When decomposition of adsorbed CH$_3$C(C)CHC(C)CH$_3$ to adsorbed CH$_3$C(C)CH and adsorbed CH$_3$CC on the Ru(0001) surface is calculated with r2SCAN+rVV10//rev-vdW-DF2 (remark: not checked against measurements), the ΔE$_{rxn}$ (species adsorbed separately) is 0.43 eV.

When the loss of one H atom from adsorbed MoH(CO)₂ to the Mo(110) surface, leaving Mo(CO)₂* and H* is calculated with RPBE//rev-vdW-DF2 (remark: this method puts whole depositions too far uphill), the ΔE$_{rxn}$ (species adsorbed separately) is 0.04 eV.